Within HSE, Au incorporated on the In sublattice (AuIn) in InP (lowest-energy structure taken separately for each charge) (remark: the spin is unsure) is found to have a lowest principal value of the elastic dipole (positive if it expands the crystal) (charge 0) of -5.7 eV, a middle principal value of the elastic dipole (positive if it expands the crystal) (charge 0) of -5.1 eV and a highest principal value of the elastic dipole (positive if it expands the crystal) (charge 0) of 0.7 eV.

Te incorporated on the O sublattice (TeO) in cubic In<sub>2</sub>O<sub>3</sub> (lowest-energy structure taken separately for each charge) was studied in r²SCAN (remark: not checked against measurements), where its lowest principal value of the elastic dipole (positive if it expands the crystal) (charge 0) equals 22.3 eV, its middle principal value of the elastic dipole (positive if it expands the crystal) (charge 0) equals 25.4 eV and its highest principal value of the elastic dipole (positive if it expands the crystal) (charge 0) equals 35.9 eV.

Within DD-r2SCAN, the Y–H complex (Y<sub>Hf</sub>–H<sub>i</sub>) in monoclinic HfO<sub>2</sub> (P2<sub>1</sub>/c, No. 14) (lowest-energy structure taken separately for each charge) (remark: the supercell may bias an open shell's anisotropy; not checked against measurements) is found to have a lowest principal value of the elastic dipole (positive if it expands the crystal) (charge +1, Fermi level at the valence band top) of 5.7 eV, a middle principal value of the elastic dipole (positive if it expands the crystal) (charge +1, Fermi level at the valence band top) of 11.4 eV and a highest principal value of the elastic dipole (positive if it expands the crystal) (charge +1, Fermi level at the valence band top) of 14.8 eV.

S on O's site next to S on O's site in wurtzite ZnO (P63mc) (in its lowest form at each charge) was studied in DD-r2SCAN (remark: not checked against measurements), where its lowest principal value of the elastic dipole (positive if it expands the crystal) (charge +2, Fermi level at the valence band top) equals 20.8 eV, its middle principal value of the elastic dipole (positive if it expands the crystal) (charge +2, Fermi level at the valence band top) equals 30.4 eV and its highest principal value of the elastic dipole (positive if it expands the crystal) (charge +2, Fermi level at the valence band top) equals 32.8 eV.